InAs, slab cut parallel to the (110) plane, around 13 angstroms thick, outermost arsenic swapped out for phosphorus by PBE → EA 4.49 eV
CdS (10-10) (P63/mmc), 6.6-Å-thick slab by PBEsol → EA 4.78 eV [measured: CdS (P63mc): electron affinity = 4.5 eV (n-type)]
Zn2MgO3 (010) (Imm2), 14.5-Å-thick slab by PBEsol → EA 4.63 eV
B2 KI (110), 6.1-Å-thick slab by PBE → EA 1.98 eV [measured: KI (Fm-3m): electron affinity = 1.1 eV]
Bi2Se3, nanosheet by PBE+D4 → EA 5.00 eV
Mg3Zn2O5 (Immm), (010) surface, 4.2 Å film by PBEsol → EA 2.87 eV
zinc-blende AlN (110), 4.7-Å-thick slab by PBE+D3(BJ) → EA 3.60 eV [measured: AlN (wurtzite, P63mc): electron affinity = 1.9 eV (298 K)]
GeSb2Se4, neutral Se-on-Ge antisite in a sheet, 28-atom cell by PBE (remark: doubtful) → EA 4.59 eV